formula, space group, case, theory, remark, result
BP (F-43m) with Te on 6.25% of the P sites (2.7×10²¹ cm⁻³), -, "periodic array of neutral dopants, at the undoped r2SCAN lattice, no spin-orbit coupling", HSE06 on r²SCAN geometries, not checked against measurements, Fermi level position with respect to the conduction band edge (E_F − E_c) 0.489 eV
isolated slab of 6 cation layers cleaved from bulk rutile GeO2 (P42/mnm) along the (101) plane, -, "2×1 in-plane cell, uptake of 2 HF per face per 46 Å²", r²SCAN+rVV10, not checked against measurements, percent change in the distance between cation planes 1 and 2 with respect to the bulk (counting inward from each surface and averaging the two) -0.9 %; percent change in the distance between cation planes 2 and 3 with respect to the bulk (counting inward from each surface and averaging the two) 0.3 %; percent change in the distance between cation planes 3 and 4 with respect to the bulk (counting inward from each surface and averaging the two) -0.2 %
MoN, "Pnma, no. 62", Cd at an interstitial site, optB86b-vdW on r²SCAN geometries, "not checked against measurements; the perfect host can distort, which makes this less sure; it pushes an atom of Mo off its site", Cd defect formation energy (reference: elemental bulk Cd) 10.90 eV
deprotonation of [WO2(C2H4O2)2(OH)2] to [WO2(C2H3O2)2(OH)(H2O)]⁻ and H⁺ in aqueous solution, -, "ligand, in any protonation state: acetate", PBE0-D3(BJ)/SMD//B3LYP-D4 with no outer waters and a literature proton hydration energy, the same calculation in ωB97M-V/SMD missed its lab check; the method's mean absolute error on like measurements is 4.1 log units, pK_a at 25 °C 2.3
rutile GeO2 (P42/mnm) with Ti on 6.25% of the Ge sites (2.2×10²¹ cm⁻³), -, "periodic array of neutral dopants, at the undoped r2SCAN lattice, no spin-orbit coupling", LAK on r²SCAN geometries, not checked against measurements, number of free charge carriers in the host bands per impurity atom 0.00
ordered Hf0.5Zr0.5O2, "Pc, no. 7", "O-site N adjacent to Hf-site Ti, polar orthorhombic phase, Hf and Zr in alternate (001) planes, charge 0, spin 1/2, on the O site with 2 Hf and 1 Zr at a mean 2.11 Å, about C1 symmetry, nucleus: O with 2 Zr at 2.03 to 2.15 Å and 1 Hf at 2.14 Å, 2.88 Å from the atom with the most spin", hybrid DFT (HSE06), this charge is never the stable one, smallest-magnitude principal value of the ¹⁷O hyperfine tensor -3.71 MHz; ¹⁷O A-tensor eigenvalue of intermediate magnitude -3.79 MHz; oxygen-17 hyperfine interaction tensor eigenvalue farthest from zero -12.9 MHz; core correction A_1c to the ¹⁷O Fermi-contact hyperfine coupling 2.30 MHz
single W adatom at an A step (with a square microfacet) of Os(0001), -, -, transition-state theory on PBEsol with r²SCAN+rVV10's prefactor, the same calculation in r2SCAN+rVV10 missed its lab check on barriers, adatom jump rate per path on the terrace at 25 °C 0.62 s⁻¹; adatom jump rate per path on the terrace at 100 °C 210 s⁻¹; adatom jump rate per path on the terrace at 250 °C 170000 s⁻¹; adatom jump rate per path on the terrace at 400 °C 6.6e+06 s⁻¹
"bare NiSi(010), in the setting Pnma, whose b is the shortest axis", -, "C atom (bonded to H, 2 C and Hf; one of 5 alike) of intact adsorbed HfCp(NMe2)3, coverage 0.44 per nm²", r²SCAN on r²SCAN+rVV10 geometries, "the thin slab distorts; the surface is metastable, as it has a lower form; a charge-transfer final state, so the main line may lie higher", "final-state Bader charge of C, including the core-hole charge -1.28 e; screening electrons gained by the adsorbate with the core hole (Bader count, which overstates charge transfer) 0.70"